{"compound": "orthorhombic GaYMgO4", "space_group": "Imma, #74", "system": "using the MgScGaO4 cell parameters", "method": "DFT-r2SCAN", "calculated min. direct gap [eV]": 3.851}
{"compound": "orthorhombic ScZrY2P2", "space_group": "Immm, #71", "system": "(001) in-plane biaxial strain of -1.6%", "method": "DFT-r2SCAN", "average volume per atom [Å3/atom]": 20.4}
{"compound": "monoclinic HfSiGe2O8", "space_group": "C2/m, #12", "method": "PET-OMAD-S (machine-learned potential)", "bulk modulus K [GPa]": 234}
{"compound": "PtBiTe", "space_group": "Pmn21", "system": "+2.4% uniaxial strain along [001], other dimensions held", "method": "DFT-PBEsol", "softest optical mode frequency at q = 0 (negative if unstable) [cm-1]": 51.43}
{"compound": "K2CdBr2Cl2", "space_group": "C2/m", "system": "-2.25% biaxial strain in the (001) plane", "method": "DD-r2SCANH", "calculated band gap E_g [eV]": 6.38}
{"compound": "tetragonal CdCs2O2", "space_group": "I4/mmm, #139", "method": "DFT-PBEsol", "ΔH_f [eV per atom]": -1.11}
{"compound": "orthorhombic TaNa3Se2S2", "space_group": "Fmm2, #42", "method": "AM05", "calculated band gap E_g [eV]": 2.42}
{"compound": "tetragonal RuHfN", "space_group": "P4/nmm, #129", "method": "DFT-PBEsol", "ΔH_f [eV per atom]": -1.09}
{"compound": "orthorhombic Ni3Pd2CrP3", "space_group": "Amm2, #38", "method": "DFT-PBEsol", "calculated band gap E_g [eV]": 0.00}
{"compound": "tetragonal CoMoEuP2", "space_group": "I-4m2, #119", "method": "DFT-r2SCAN", "remark": "doubtful: it relaxed to a cell whose proportions differ from the given one's by over 8%", "total magnetic moment per atom [Bohr magnetons per atom]": 1.27}
{"compound": "rhombohedral ZnSc2O4", "space_group": "R3m, #160", "method": "DFT-PBEsol", "electron effective mass m* [m_0]": 0.80}
{"compound": "orthorhombic TiGe", "space_group": "Pnma, #62", "method": "DFT-PBEsol", "average volume per atom [Å3/atom]": 15.6}
{"compound": "rhombohedral RhV2C", "space_group": "R-3m, #166", "method": "PET-OMat-S (machine-learned potential)", "elastic modulus C44 [GPa]": 87.60, "Voigt-Reuss-Hill Poisson ratio ν_VRH": 0.285, "longitudinal sound velocity v_l (polycrystalline) [km/s]": 7.033, "S-wave velocity of the polycrystalline material [km/s]": 3.858, "elastic-constant Debye temperature T_D [K]": 565.2}
{"compound": "rhombohedral RbScO2", "space_group": "R-3m, #166", "method": "DFT-PBEsol", "strong-absorption edge at α = 10 × 10⁴ cm⁻¹ [eV]": 4.220, "reflectance at 589 nm [%]": 13.31, "refractive index at 589 nm": 2.148, "extinction coefficient at 589 nm": 0.000, "refractive index at 193 nm": 2.327, "extinction coefficient at 193 nm": 0.552}
{"compound": "tetragonal TaCs2SBr5", "space_group": "I4mm, #107", "method": "PET-OMat-S+D3(BJ) (machine-learned potential)", "ΔH_f [eV per atom]": -1.61}
{"compound": "orthorhombic LuSbO4", "space_group": "Cmmm, #65", "method": "DFT-HSE06", "calculated band gap E_g [eV]": 3.06}
{"compound": "cubic SnMoNb6", "space_group": "Pm-3, #200", "method": "DFT-PBEsol", "average volume per atom [Å3/atom]": 17.7}
{"compound": "GaAl2N2P", "space_group": "Cm", "method": "DFT-HSE06", "calculated band gap E_g [eV]": 0.00}
{"compound": "rhombohedral Cd3GeI8", "space_group": "R-3m, #166", "system": "ε_biax = +1% in the (0001) plane, all other strains zero", "method": "r2SCAN+rVV10", "calculated band gap E_g [eV]": 2.03}
{"compound": "cubic GaCuLaCa", "space_group": "F-43m, #216", "method": "PET-OMat-S (machine-learned potential)", "arithmetic mean of the Voigt and Reuss shear moduli [GPa]": 22.44, "polycrystalline Young's modulus (Hill) [GPa]": 58.19, "elastic modulus C11 [GPa]": 68.02, "elastic modulus C12 [GPa]": 37.42, "elastic modulus C44 [GPa]": 29.01, "Voigt-Reuss-Hill Poisson ratio ν_VRH": 0.296}
{"compound": "BeZn2CdS4", "space_group": "P-42m", "system": "on the lattice of BeZn2CdSe4", "method": "DFT-r2SCAN", "remark": "without LO-TO splitting", "top zone-centre optical mode [cm-1]": 362}
{"compound": "orthorhombic TlIr5", "space_group": "Cmmm, #65", "method": "PBEsol+SOC", "calculated band gap E_g [eV]": 0.00}
{"compound": "Sn3Ge3S2Te4", "space_group": "Cm", "method": "optPBE-vdW", "average volume per atom [Å3/atom]": 29.4}
{"compound": "orthorhombic ordered Ta0.5Nb0.5Mo3", "space_group": "Amm2, #38", "method": "DFT-r2SCAN", "average volume per atom [Å3/atom]": 16.1}